formula; symmetry; system; functional; average lattice thermal conductivity at 300 K for a grain size of 50 nm (BTE, machine-learning potential) [W m⁻¹ K⁻¹]
WTe₂; P6₃/mmc; temperature: 300, grain: 50; Boltzmann equation in PET-OMAD, on a structure that the potential relaxed and DFT didn't; 6.53
Ba₂MnWO₆; Fm3̄m; temperature: 300, grain: 50; Boltzmann equation in PET-OMat, on a structure that the potential relaxed and DFT didn't; 3.00
Y₄Pt₄O₁₃; Imm2; temperature: 300, grain: 50; Boltzmann equation in PET-MAD, on a structure that the potential relaxed and DFT didn't; 3.86
SrBeAsH; P3m1; temperature: 300, grain: 50; Boltzmann equation in PET-MAD, on a structure that the potential relaxed and DFT didn't; 8.44
ZnNiPtO₄; Imma; temperature: 300, grain: 50; Boltzmann equation in PET-OMat, on a structure that the potential relaxed and DFT didn't; 8.33
YIn4GaN6; R3m; temperature: 300, grain: 50; Boltzmann equation in PET-MAD, on a structure that the potential relaxed and DFT didn't; 6.93
Mg₃Nb₆O₁₁; P3̄m1; temperature: 300, grain: 50; Boltzmann equation in PET-MAD, on a structure that the potential relaxed and DFT didn't; 5.11
Y3Mg2In11Sn2N18; P3; temperature: 300, grain: 50; Boltzmann equation in PET-MAD, on a structure that the potential relaxed and DFT didn't; 5.24
PbCu₆O₈; Fm3̄m; temperature: 300, grain: 50; Boltzmann equation in PET-MAD, on a structure that the potential relaxed and DFT didn't; 5.09
HfW₂₄O₅₀; P3; temperature: 300, grain: 50; Boltzmann equation in PET-MAD, on a structure that the potential relaxed and DFT didn't; 3.96
Sc₂PdPtBiSb; I2₁2₁2₁; temperature: 300, grain: 50; Boltzmann equation in PET-MAD, on a structure that the potential relaxed and DFT didn't; 2.77
IrSbTe; P213; temperature: 300, grain: 50; Boltzmann equation in PET-MAD, on a structure that the potential relaxed and DFT didn't; 6.32